First-principles data

1. Hg2CdTe3 (Cmc21, orthorhombic): r2SCANh theoretical band gap 0.55 eV
2. Ca2CdO3 (Immm): HSE06 hybrid DFT Debye temperature derived from elastic moduli 519.2 K